First-principles data

LAK with a full core hole on r²SCAN geometries run on amorphous InGaZnO4 of low density (4.75 g/cm³), O atom (neighbours In at 2.11 Å (which has 5 O), In at 2.14 Å (5 O), In at 2.26 Å (5 O)), defect-free, quenched sample 1, 1 eV broadening, energy scale calibrated to ZnO's measured peak (remark: not checked against measurements; a learned potential made the glass) finished: peak cross-section of the O K-edge absorption (1st of 2 peaks) = 1.07 Mb, peak cross-section of the O K-edge absorption (2nd of 2 peaks) = 0.66 Mb